barium beryllium oxide BaBe3O4 (No. 190)
functional: AFQMC on cohesion (with the RPA's size correction)
auxiliary-field QMC cohesive energy E_coh: 5.93 eV atom⁻¹
relative correlation contribution to the cohesive energy: 27 %

actinium platinum silicide Ac2PtSi (No. 225)
functional: r2SCAN
net spin moment: 0.00 μB/atom

marcasite LiO2 (Pnnm), species: O2, start: crystal
functional: r2SCAN+rVV10
mass loss as O2 in the first decomposition step: 41.1 %

potassium iron oxide K2FeO4 (No. 12)
functional: r2SCAN
site magnetic moment (max.): 1.27 μ_B
μ0M: 0.00 T
energy change from FM to the most stable non-FM ordering: -5 meV per magnetic atom

NaMg2PS (P3m1)
functional: r2SCAN
mass per unit volume: 2.07 g/cc
formation energy with respect to competing phases: 17 meV per atom

lithium europium germanide LiEu2Ge3 (No. 12)
functional: r2SCAN
net spin moment: 0.00 μB/atom

thallium platinum selenide Tl2Pt3Se4 (No. 69)
functional: r2SCAN+rVV10
mass per unit volume: 9.97 g/cc
formation energy with respect to competing phases: 93 meV per atom
cohesion energy: 4.13 eV atom⁻¹

SrPd2Bi2 (I4/mmm)
functional: r2SCAN
ΔEf: -0.59 eV atom⁻¹